At the r²SCAN level, Cu$_{2}$HgSiSTe$_{2}$Se (space group No. 8) (+2.4% shear, axes [001] and [010]) shows a mean NN distance of 2.372 angstrom, a shortest S–neighbor distance in the first coordination shell of 2.138 angstrom and a distance from S to its farthest first-shell neighbor of 2.299 angstrom.

At the LDA level, MgHgSn2As3P (space group P1) (+2.25% biaxial strain in the (001) plane, other dimensions held) shows an E$_{strained}$ − E$_{unstrained}$ of 9.990 meV atom⁻¹ and an average in-plane stress (σ$_{xx}$ + σ$_{yy}$)/2 (tensile > 0) of 2.594 GPa.

At the r²SCAN level, NbNi$_{6}$Cd (space group No. 123) shows a density of electronic states g(E) within roughly 0.2 eV on either side of the Fermi level of 0.832 states/eV per atom.

At the WC level, SrRhSi$_{6}$ (space group No. 123) shows a density of electronic states g(E) within roughly 0.2 eV on either side of the Fermi level of 0.183 states/eV per atom.

At the PET-OMat-S (machine-learned potential) level, Nb$_{3}$Co$_{2}$Ga$_{3}$ (space group No. 189) shows a bulk modulus B of 155 GPa.

According to r²SCAN+D3(BJ), ScBi$_{3}$Se$_{4}$Te$_{2}$ (space group No. 8) has a m$_{e}$* of 0.30 m0.

At the HSE06 level, SrIrRh (space group Imma) shows a formation energy of -0.29 eV/atom.

According to HSE06, LuY$_{2}$N$_{3}$ (space group No. 44) has a formation energy of -1.57 eV/atom.

According to HISS, Mg4IrPdGe2 (space group P-6m2) has a density of electronic states g(E) within roughly 0.2 eV on either side of the Fermi level of 0.141 states/eV per atom.

At the PBEsol level, CaHfPt$_{2}$Sn (space group No. 119) shows a bulk modulus B of 118 GPa.

At the PET-OMat-S (machine-learned potential) level, MnAl$_{2}$S$_{2}$Se$_{2}$ (space group No. 1) shows an average volume per atom of 23.8 A^3/atom.

At the HSE06 level, GaPSSe$_{3}$ (space group No. 1) shows a calculated VBM–CBM gap of 2.57 eV.

According to HSE03, B$_{4}$N$_{2}$PAs (space group No. 156) (+0.75% shear, axes [11-20] and [0001]) (remark: doubtful) has a calculated VBM–CBM gap of 0.20 eV.

According to PBEsol, IrPdSi (space group F-43m) has an average volume per atom of 14.7 A^3/atom.

According to HSE06+D3, C$_{3}$FN (space group No. 11) has a ρ of 1.403 g/cc, a mean NN distance of 1.194 angstrom, a unit cell dimension a of 4.384 angstrom and an average distance from the F site to its first coordination shell of 1.261 angstrom.

At the EAM (force field) level, Co2PdPt5 (space group I4/mmm) (+1.2% uniaxial strain along [001]) shows an average volume per atom of 13.9 A^3/atom.